First-principles data

Task: estimate the TM result for RbCl3 (#166) (remark: doubtful: it includes the strain energy of another functional's geometry).
Answer: formation enthalpy -1.1 eV atom⁻¹

Task: estimate the GGA-PBEsol result for Rh2FeSe4 (#2).
Answer: N(E) within ~0.4 eV of E_F 0.631 states/eV per atom and largest local spin magnetic moment μ_spin 1.427 μ_B

Task: estimate the r²SCAN result for the (100) surface of Ga2Ni2Ca (#129) (4.1 Å thick film) (remark: doubtful).
Answer: work function φ 2.7 eV

Task: estimate the HSE03 result for Sb_In in InNi3 (#194) (1 in every 6 substituted).
Answer: N(E) within ~0.4 eV of E_F 0.386 states/eV per atom, spin polarisation of the electronic states near the Fermi level -32.50 % and largest local spin magnetic moment μ_spin 0.614 μ_B

Task: estimate the LDA result for Ni_Ru in Pd2RuTa (#123) (1 in every 8 substituted).
Answer: N(E) within ~0.4 eV of E_F 0.582 states/eV per atom

Q: What does GGA-PBEsol give for Nb2Mn3Al (P63/mmc)?
A: The C13 is 144.4 GPa, the C33 is 370.5 GPa, the C44 is 81.29 GPa, the largest local spin magnetic moment μ_spin is 0.680 μ_B, the Poisson's ratio (Voigt–Reuss–Hill average) is 0.371 and the aggregate compressional wave velocity V_P is 6.212 km s⁻¹.

Task: estimate the rMS-RPBEl result for a two-dimensional crystal of Ta2Hf2S3Se5 (#6) (1-layer-thick film).
Answer: N(E) within ~0.2 eV of E_F 0.388 states/eV per atom

Task: estimate the PET-MAD-S 1.6 (machine-learned potential) result for Ti4WRu3 (P4/mmm).
Answer: cell volume per atom 15 A^3/atom